PET-OMat-S (machine-learned potential) run on Ge1 Hf2 Si1 V2 (No. 107) finished: bulk modulus B = 158 GPa
DD-r2SCANH run on Ac2 Hf1 N2 S2 (No. 139), -1.5% [001] uniaxial strain finished: calculated E_g^dir = 2.177 eV
BEEF-vdW run on O3 Pd1 Sr1 (No. 194) finished: harmonic average of the effective mass of holes over crystal directions = 2.323 m_e
r2SCAN run on AgNa2AsS4 (Pmn21) finished: harmonic average of the effective mass of holes over crystal directions = 1.196 m_e
MACE-MPA-0 (machine-learned potential) run on As3 Fe4 P1 Se4 (No. 2), P-1 atomic arrangement with 50% mixed pairs finished: V/N = 15 Å³ per atom
LAK run on Cs1 O8 Sb2 Ta1 (No. 12) (remark: doubtful: it includes the strain energy of another functional's geometry) finished: ΔH_f = -2.0 eV per atom
r2SCAN run on VTaSiC3 (P3m1), +0.5% uniaxial strain along [1-100] finished: V/N = 12 Å³ per atom
LDA run on K2CdSn (Cmcm) finished: lowest optical phonon frequency at Γ (imaginary shown as negative) = 50.06 cm⁻¹
PBEsol run on Pd2NiSiGe2 (P-4m2) finished: ΔH_f = -0.4 eV per atom
PBEsol run on B1 K3 P2 (No. 15) finished: harmonic average of the effective mass of holes over crystal directions = 1.169 m_e, Voigt–Reuss–Hill shear modulus = 8.32 GPa, aggregate Young's modulus Y (VRH) = 21.93 GPa, ν_H = 0.318, polycrystalline P-wave velocity = 4.083 km/s
PBEsol run on As1 Lu1 O6 Sr2 (No. 12), using the Sr2LuSbO6 cell parameters finished: calculated band gap E_g = 2.7 eV
PET-OMat-S (machine-learned potential) run on Hg2 Mg1 S2 Se1 (No. 36) finished: V/N = 27 Å³ per atom
r2SCAN run on Al2 As5 In4 N1 (No. 156), pressure: 1.5 GPa finished: R at 589 nm = 29.82 %, refractive index at a wavelength of 589 nm = 3.368, imaginary refractive index (589 nm) = 0.343, refractive index at a wavelength of 193 nm = 1.436, imaginary refractive index (193 nm) = 2.464
PET-MAD-S 1.6 (machine-learned potential) run on Ge3 Mo1 W4 (No. 140), using the Nb4MoGe3 cell parameters finished: bulk modulus B = 148 GPa
r2SCAN run on Hf1 O8 Ti3 (No. 71), +1.6% [100] uniaxial strain (remark: doubtful) finished: electron effective mass m* = 1.11 m_e
HSE06 run on lutetium tantalate (No. 36), +3% uniaxial deformation along [001], cell otherwise fixed finished: calculated band gap E_g = 5.0 eV